Simulation summary

| formula | symmetry | theory | theoretical energy gap [eV] | observed |
|---|---|---|---|---|
| RbRu$_{2}$O$_{8}$ | R$\bar{3}$m, No. 166 | HSE06 | 0.00 | - |
| Cs₂UBr₆Cl | R-3, #148 | HSE06 | 1.78 | - |
| La$_{2}$ReO$_{5}$ | I4/m, No. 87 | HSE06 | 2.13 | - |
| CdGa$_{4}$Sb$_{4}$Se | R3m, No. 160 | GW (G₀W₀@r²SCAN) | 0.74 | - |
| BaSrSb$_{2}$As$_{2}$ | Pm, No. 6 | HSE06 | 0.00 | - |
| Y$_{8}$C$_{3}$NS$_{4}$ | R$\bar{3}$m, No. 166 | r2SCAN | 0.00 | - |
| Bi$_{2}$O$_{3}$ (bismuth trioxide) | Pm, No. 6 | HSE06 | 2.78 | Bi2O3 (β): band gap = 2.75 eV (powder, particles about 150 nm) |
| Ca2HfTiO6 | P21/c | HSE06 | 4.64 | - |
| Sr₃RhAmO₆ (strontium rhodium americium oxide) | R-3c, #167 | HSE06 | 3.20 | - |
| V2Ir9Cu | P4/mmm | r2SCAN | 0.00 | - |
| MnTiO$_{3}$ (manganese metatitanate) | P$\bar{1}$, No. 2 | HSE06 | 3.05 | - |
| Ba$_{2}$ZnBi$_{2}$ | Cmc2$_{1}$, No. 36 | HSE06 | 0.29 | - |
| K2BaCeF8 | I-4m2 | HSE06 | 4.79 | - |
| Hf$_{2}$FeGa$_{3}$ | P6$_{3}$/mmc, No. 194 | r2SCAN | 0.00 | - |
| CoVSe$_{4}$ | Pmn2$_{1}$, No. 31 | HSE06 | 0.00 | - |
| K$_{2}$BiPuS$_{4}$ | P2/m, No. 10 | HSE06 | 2.42 | - |
| Sr4Ti4O11 | Pmm2 | HSE06 | 0.00 | - |
| RbNi(CO3)2 | C2/c | HSE06 | 0.00 | - |
| Yb$_{2}$UTaO$_{6}$ | C2/m, No. 12 | HSE06 | 0.48 | - |
| Na$_{3}$AsF$_{6}$ | P2$_{1}$/c, No. 14 | HSE06 | 5.98 | - |
| Fr$_{2}$AgMoCl$_{6}$ | Fm$\bar{3}$m, No. 225 | HSE06 | 2.81 | - |
| CeCr(AsO$_{4}$)$_{2}$ | P$\bar{3}$, No. 147 | HSE06 | 4.80 | - |
| MnPo2O6 | P21/c | HSE06 | 3.33 | - |
| C9H10ClF2NPd | P-1 | HSE06 | 4.22 | - |